DFT results

At the r2SCAN+rVV10 level, the reaction imidazole → N2C3H3* + H* (by N-H scission) on clean Cu(111) surface (simulation cell cross-section 0.88 nm²) (remark: this method missed its lab check on barriers) shows an E<sub>TS</sub> − E<sub>IS</sub>, with the adsorbed state as initial state (IS) of 1.26 eV and an energy of the transition state with respect to the separated reactants of 0.23 eV. At the HSE06 ΔSCF on r2SCAN+rVV10 geometries level, a C atom (bonded to 3 H and In; C-In 2.16 Å) of intact adsorbed InMe3 on bare monoclinic HfO2(-111) (coverage 0.76 per nm²) (remark: not checked against measurements) shows a C 1s binding energy shift with respect to C bound to 3 H and one In in gaseous trimethylindium of -0.77 eV. At the DFT (r2SCAN) level, a Zn atom (neighbours O at 1.89, 1.91, 1.99 and 2.14 Å; nearest metal Zn at 2.83 Å; 2.48 Å from the defect) at an O vacancy (charge +2; the missing O was bonded to 1 In and 2 Zn; nearest metals In at 2.2 Å, Zn at 2.4 Å, Zn at 2.5 Å, Ga at 2.7 Å and Ga at 2.8 Å) in InGaZnO<sub>4</sub> in the amorphous phase (remark: not checked against measurements; a learned potential made the glass; without the cell's charged background, about 0.2 eV higher per unit of positive charge; with the core hole its sign may differ) shows a ΔE<sub>B</sub>(Zn 1s, initial state) with respect to the pristine-film Zn average of 0.29 eV and an initial-state contribution to the Zn 1s binding energy shift, referenced to the same atom with no defect present of 0.70 eV. According to LDA on PBEsol geometries, randomly placed interstitial O atoms in W (tungsten) [Im-3m, no. 229] (6.0 for every 100 atomic sites of the perfect crystal) has a DOS at E<sub>F</sub> of 0.49 states/(eV atom). According to hybrid DFT (HSE06), a S-on-O substitution (S<sub>O</sub>) in ordered Hf<sub>0.5</sub>Zr<sub>0.5</sub>O<sub>2</sub> [P2<sub>1</sub>, no. 4] (ordered alloy, lattice site 2a, coordination shell Zr ×2, Hf ×1, O ×1 at avg. 2.21 Å, μ<sub>i</sub> = μ<sub>i</sub>(pure element)) (remark: not checked against measurements) has a ΔE<sub>f</sub>(q = -2) with the Fermi energy at the VBM of 15.75 eV. At the ωB97M-V//ωB97X-D3(BJ) level, gaseous BMe2(NSi2H6) (name: (disilylamino)dimethylborane) (remark: not checked against measurements) shows an adiabatic IE of 8.93 eV. According to r2SCAN+rVV10//rev-vdW-DF2, P adlayer on the Mo(110) surface (cell cross-section 1.12 nm^2) (remark: at best metastable in rev-vdW-DF2) has an integral formation energy per adsorbate at 16.9 nm⁻², PH<sub>3</sub>(g)/H<sub>2</sub>(g) references of -1.06 eV. According to r2SCAN + T-matrix and Boltzmann transport, Zn on C's site in 4H-SiC [P63mc] (4H polytype, hexagonal (h) C site, charge +1, 3 unpaired electrons, no free-carrier scattering, 1e20 defects/cm³, averaged over directions) (remark: this method missed its lab check on dopants that give free carriers; the defect's scattering is probably a little low; leaves out scattering by the defect's spin or reorientation) has a reduction in lattice thermal conductivity at room temperature of 60 % and an increase in thermal resistivity at room temperature of 3.5 m K/kW.